First-principles data

[PBEsol] α-cristobalite SiO2(101) with 4.9 Si-CH3 per nm², band of the symmetric C-H stretch of CH3 bonded to Si (8 modes per cell), cell area 1.6 nm² (remark: not checked against measurements): per-cell infrared absorption intensity for light polarized normal to the surface = 4.9 km/mol
[rev-vdW-DF2//r²SCAN+rVV10] amorphous HfO2 with 6.7 OH/nm², reaction O-[C8H11O2Si]* + Hf(NMe2)4 → O-Hf(NMe2)3* + [C8H11O2Si]NMe2* (Hf(NMe2)4 = tetrakis(dimethylamido)hafnium) at a full inhibitor layer of trimethoxy(phenyl)silane (bound by SiPh(OMe)3 + H* → SiC8H11O2* + CH4O; 2.5 per nm²), less one molecule per cell,, 1.19 nm² supercell (remark: not checked against measurements; one patch of a glass that a learned potential made; the reference layer relaxed to a lower form): energy of the adsorbed products relative to the separated reactants = 0.39 eV
[rev-vdW-DF2//r²SCAN+rVV10] 2×1-reconstructed clean Ge(001) surface at −3.0% biaxial in-plane strain, reaction Si2H6(g) → Si2H5* + H* (dissociative adsorption) at the two atoms of one dimer (bare Ge and bare Ge), 2.41 nm² surface cell (remark: r2SCAN+rVV10 missed its lab check on barriers): activation barrier from the adsorbed state = 0.56 eV, relative energy of the transition state (zero = separated reactants) = 0.17 eV, reverse activation energy = 1.51 eV, energetic span of the reaction path (largest rise from any state to a later one) = 0.56 eV
[ωB97X-D3(BJ)] gaseous Hf(NH2)3, name: triamidohafnium: Hf Hirshfeld charge = 0.58 e, stockholder (Hirshfeld) charge on each amido group = -0.19 e, Hirshfeld spin population on the Hf atom = 0.94, Hirshfeld spin population of each amido (NH₂) group = 0.02
[r2SCAN] low-density a-InGaZnO4 model with ρ = 5.24 g·cm⁻³, Ga atom (bonded to 4 O at 1.82 to 1.88 Å), quenched structure 8, no defects (remark: such values missed their lab check; a learned potential made the glass; the sign means little, as η is near 1): gallium-71 quadrupolar coupling C_Q = -8.3 MHz, EFG asymmetry parameter η = 0.93
[PBE0-D3(BJ)] gaseous AuMe3(NH3): r_min(Au–C), centre to ligand = 2.020 Å, longest Au-C bond length, centre to ligand = 2.099 Å, Au-N bond distance, center to ligand = 2.175 Å, intrinsic atomic orbital partial charge on the central gold = 0.97 e, atoms-in-molecules (AIM) charge of the central Au atom = 0.49 e
[RPBE on rescaled r²SCAN geometries] Os (P6_3/mmc, hexagonal), freestanding (0001) thin film (t = 2.38 nm), 11 monolayers, 300 K, transport along [11-20] (remark: not checked against measurements): ballistic conductance per width G/W at -0.2 eV relative to the Fermi level = 38.3 G₀/nm, ballistic conductance per width G/W at -0.1 eV relative to the Fermi level = 38.2 G₀/nm, ballistic conductance per width G/W at +0.1 eV relative to the Fermi level = 38.5 G₀/nm, ballistic conductance per width G/W at +0.2 eV relative to the Fermi level = 38.9 G₀/nm
[r²SCAN+rVV10] tetragonal (P42/nmc) HfO2 with Si on 6.25% of the cation sites, clamped to the polar phase's (001) plane at +2% biaxial strain, in its own lowest orientation, one quasi-random Hf30Si2O64 cell (remark: the tetragonal cell is distorted, and is tetragonal only on average): average volume per cation = 33.96 Å³, average biaxial film stress σf (compressive negative) = 4.9 GPa
[LC-ωPBE-D3(BJ)/SMD//B3LYP-D4] aqueous Si-Ge oxidation by CH3CO3H (SiGe cluster model: Si(GeH3)2(OH)-GeH3), explicit solvation by 3 extra waters, 1 molar etchant, oxidation in more than one elementary step (remark: this method missed its lab check; ωB97M-V's barriers for Ge and SiGe are far above those from measured etch rates): overall free-energy barrier ΔG‡ (25 °C, largest climb from the reactants or any earlier minimum) = 106.9 kJ mol⁻¹, log10 of the reaction rate per bond in 1/s from the Eyring equation at 25 °C with 1 M etchant = -5.9
[PBE0-D3(BJ)//ωB97X-D3(BJ)] gas-phase dissociation Y(OMe) → Y + OCH3 (remark: not checked against measurements; an atom's spin-orbit lowering may be too small): bond dissociation energy (BDE) at 0 K = 4.93 eV
[HSE06] amorphous In2O3 with one O atom replaced by F, at an O site with original In–O bond lengths of 2.09, 2.10 and 2.17 Å, EF at the CBM, referenced to ½F2 and ½O2 (remark: a learned potential made the glass; not checked against measurements; one site in one model): formation energy in charge state +1 = -1.70 eV, formation energy in charge state -1 = 0.79 eV
[PBEsol ΔSCF on HSE06 geometries] model structure 2 for the SiO2-on-Si(001) system, O atom (bonded to 2 Si at 1.62 to 1.64 Å with an angle of 144°; 3.5 Å from the defect's centre; 2.8 Å into the Si from the interface) at a regular Si-Si bond with added H (charge 0; spin moment 1 μB; 1.8 Å into the Si from the interface) in a stack (remark: atoms' shifts narrowly missed their lab check; one small model of the interface; the mean of any spin-split line; atoms move off their sites; the passivant doesn't stay bonded at the defect; the named bond stays whole, and another breaks): ΔEB(O 1s) relative to the same atom in the defect-free system = -0.10 eV